crystal, system, functional, remark, isotropic B-11 hyperfine coupling of the atom with the most spin (charge state -1) [MHz]
a C dangling bond (backed by three Si) with B in place of the C near the interface of SiO2 on the polar faces of 4H-SiC, "1.0 Å into the 4H-SiC from interface 2, the C face, (000-1), of 4H-SiC against SiO2", HSE06, one site in one model; this method missed its lab check, 156.5